DFT results

post-perovskite MgGeO3 [Cmcm], substitutional gold on the germanium site, 1 out of 6 by r2SCAN → substitution energy 6.48 eV
cubic AgBC4N4 [P-43m], substitutional gold on the boron site, 1 out of 4 by HSE06 → substitution energy 3.62 eV
orthorhombic Hf2MoPtSi2 (hafnium molybdenum platinum silicide) [Pmc21], substitutional germanium on the silicon site (site 1 of 2), 1 out of 8 by PBEsol → substitution energy 0.52 eV
tetragonal Mg-Sc-Cu compound Mg2Sc3Cu [P4/mmm], substitutional silver on the magnesium site, 1 out of 8 by HSE06 → substitution energy -0.26 eV
Sr4SbTe3 [Pm-3m], Pb substituting for Sb, 1 in 4 by HSE06 → substitution energy 0.89 eV
hexagonal Mn3Sn [P63/mmc], Au substituting for Sn, 1 in 6 by PBEsol → substitution energy 0.68 eV
monoclinic Na5GaGe2 (sodium gallium germanide) [P21/m], substitutional lead on the gallium site, 1 out of 4 by r2SCAN → substitution energy 1.03 eV
LiNbO3-type ZnSnO3 [R3c], P substituting for Zn, 1 in 8 by PBEsol → substitution energy 2.52 eV